Simulation summary

According to r2SCAN meta-GGA, YRh3Si2 in P6/mmm has an E_f of -1.09 eV/atom.

According to PBE0, Ga4In3N7 in R3m has a calculated energy gap of 1.94 eV.

According to HSE06 hybrid DFT, RhPt8 in I4/mmm (-0.75% uniaxial strain along [001]) has a near-Fermi-level density of states (DOS, window half-width ≈ 0.2 eV) of 1.423 states/eV per atom, a strain energy per atom of 0.134 meV/atom and a uniaxial stress (tension positive) of -0.611 GPa.

According to rev-vdW-DF2, Hf3Te4 in R-3m (remark: doubtful) has a cell length a of 3.787 Å and a lattice parameter c of 44.58 Å.

At the HSE06+D3 level, Sb4TeSe3Cl4 in P3m1 (under biaxial strain of -1.6% in the (0001) plane) shows a strain perpendicular to the (0001) plane of 1.295 %.

At the DFT (PBEsol) level, K2CdGeSe4 in I-4 shows an average volume per atom of 29.9 A^3/atom.

According to HSE06+D3, CaAt2 in P-3m1 has an effective mass of electrons of 0.21 m_0.

At the r2SCAN-L level, Mn2NiMoO6 in R3 (remark: doubtful) shows a near-Fermi-level density of states (DOS, window half-width ≈ 0.2 eV) of 0.501 states/eV per atom, a spin polarization P close to the Fermi level of -68.24 % and a maximum site-projected spin moment of 4.164 μB.

According to PET-OMAD-S (machine-learned potential), YTi2Ge4 in Immm has a Hill-averaged shear modulus G_H of 42.14 GPa, an aggregate Young's modulus Y (VRH) of 110.4 GPa, a Hill-averaged Poisson ratio of 0.310, an aggregate compressional wave velocity V_P of 4.925 km/s, a transverse wave speed c_T in a polycrystalline solid of 2.582 km/s and a Θ_D (elastic) of 329.1 K.

At the HSE06 hybrid DFT level, HfRuFeGe in F-43m shows a calculated lowest direct band-gap energy E_dir of 1.309 eV.

According to MS-PBEl, Sr3MnN3 in P6_3/m (under biaxial strain of +1% in the (0001) plane) has a near-Fermi-level density of states (DOS, window half-width ≈ 0.4 eV) of 0.398 states/eV per atom and a maximum site-projected spin moment of 1.288 μB.

At the HSE06 hybrid DFT level, UWN4 in P4/mmm (under biaxial strain of +1.5% in the (001) plane) shows an average volume per atom of 10.9 A^3/atom.

According to HSE06+D3, Rn in P6_3/mmc has an average volume per atom of 77.1 A^3/atom.

At the HSE06 hybrid DFT level, MnS2 in P4_2/mnm shows a net magnetic moment μ of 0.00 Bohr magnetons per atom.

According to DFT (PBEsol), OsAl2B2 in P4/mbm has a bulk elastic modulus of 237 GPa.

According to r2SCAN meta-GGA, SrCoCuZn in R3m (in the SrPdCuZn lattice) has a near-Fermi-level density of states (DOS, window half-width ≈ 0.2 eV) of 0.587 states/eV per atom, a mean Fermi velocity ⟨v_F⟩ of 4.446 10⁵ m/s, a spin polarization P close to the Fermi level of -34.07 % and a maximum site-projected spin moment of 1.812 μB.

According to r2SCAN meta-GGA, Nb3Mo3GaGe in R3 has an E_f of -0.29 eV/atom.

At the HSE06 hybrid DFT level, UNi4Zn in F-43m shows a calculated energy gap of 0.00 eV.

At the DFT (PBEsol) level, TiNi in P4/nmm shows a near-Fermi-level density of states (DOS, window half-width ≈ 0.2 eV) of 1.234 states/eV per atom and a mean Fermi velocity ⟨v_F⟩ of 2.208 10⁵ m/s.

At the AM05 level, BaCoO2 in Cmme shows a net magnetic moment μ of 0.00 Bohr magnetons per atom.

At the HSE12s level, half-Heusler ErNiSb (under biaxial strain of +2% in the (110) plane) shows a near-Fermi-level density of states (DOS, window half-width ≈ 0.2 eV) of 0.036 states/eV per atom, a spin polarization P close to the Fermi level of 18.75 % and a maximum site-projected spin moment of 3.038 μB.

At the DFT (PBEsol) level, YUO4 in I4_1/amd shows a net magnetic moment μ of 0.17 Bohr magnetons per atom.

According to r2SCAN meta-GGA, In3BN2P2 in P3m1 (under biaxial strain of -1.2% in the (0001) plane) has a strain perpendicular to the (0001) plane of 0.588 %.

According to r2SCAN meta-GGA, V2PdAgS4 in P312 has a mass density of 5.593 g/cm³, an avg. NN distance r_NN of 2.328 Å, a cell length a of 5.477 Å, a lattice parameter c of 15.24 Å and a mean distance d_avg of the 2 nearest atoms from the Ag site of 2.391 Å.